hydrogen-passivated silicon (110) surface outside the reaction site, reaction SiH2I2(g) → SiH2I* + I* (dissociative adsorption) at two bonded surface atoms (bare Si and bare Si), surface cell area 1.25 nm²
functional: rev-vdW-DF2//r2SCAN+rVV10
remark: not checked against measurements
binding energy before reaction (negative if bound): -0.63 eV
E_rxn (product vs. separated reactants): -2.49 eV

amorphous SiO2 surface bearing 4.1 OH groups per nm², reaction O-Si(SiCl3)Cl2* + H2O → O-Si(SiCl3)Cl(OH)* + HCl (co-reactant's ligand exchange; following O-H* + Si2Cl6 → O-Si(SiCl3)Cl2* + HCl; the grafted Si is bonded to one O of the surface; SiCl3 = trichlorosilyl), surface cell area 1.45 nm²
functional: HSE06-D3(BJ)//r2SCAN+rVV10
remark: not checked against measurements; one patch of a glass that a learned potential made
binding energy before reaction (negative if bound): -0.48 eV
energy of reaction between isolated reactants and isolated products: -0.18 eV
reaction energy to the adsorbed product state, referenced to the separated reactants, before desorption: -0.47 eV
product desorption energy: 0.29 eV

Si(001)-2x1:H, reaction SiCl4(g) + H* → SiCl3* + HCl(g) (exchange with a surface group; the two bonds swap partners) at a surface Ge atom next to Ge, surface cell area 2.36 nm²
functional: ωB97M-V//r2SCAN+rVV10
remark: not checked against measurements
binding energy before reaction (negative if bound): -0.37 eV
energy of reaction between isolated reactants and isolated products: 0.22 eV